Computed values

In-Ga-O in the amorphous phase (In:Ga at. ratio 1:5), Ga atom (bonded to 4 O; 2.71 Å from the defect) at interstitial H (charge -1; as H on metal; nearest metals Ga at 1.7 Å, Ga at 1.8 Å, Ga at 2.7 Å, Ga at 3.2 Å and Ga at 3.2 Å) by r²SCAN (remark: not checked against measurements; a learned potential made the glass; usually not the lowest form at this charge; without the cell's charged background, about 0.2 eV higher per unit of positive charge; with the core hole its sign may differ) => initial-state ΔBE(Ga 1s) vs. the Ga mean in the defect-free film 0.07 eV, initial-state ΔBE(Ga 1s) vs. the same atom without the defect -0.11 eV